{"compound": "indium nitride", "system": "O interstitial defect (O_i), charge +1, 1 unpaired electron", "method": "DFT (PBEsol)", "remark": "from a small supercell, whose images affect the defect strongly; the host's gap nearly or wholly closes in this functional; rough, as an atom is too loosely held to be harmonic", "O–N stretching force constant for the nearest N atom [eV/Å²]": 31.3, "O–In stretching force constant for the 2 nearest In neighbors [eV/Å²]": 4.7}